Q: What does r2SCAN on HSE06 geometries give for a substitutional N impurity at the O site paired with a substitutional Cu impurity at the Zn site (N_O–Cu_Zn) in zinc oxide (charge +3, spin 1/2, about Cs symmetry, nucleus: Zn with 3 O at 1.91 Å, 3.16 Å from the atom with the most spin, mean of 2 alike) (remark: may be spin-contaminated)?
A: The C_Q(⁶⁷Zn) is 52.3 MHz and the Voronoi spin population of the atom is 0.013 electrons.